## HfCoSi in P4/nmm
BEEF-vdW results
electronic DOS in a window of about ±0.2 eV centered on the Fermi energy: 0.739 states/eV per atom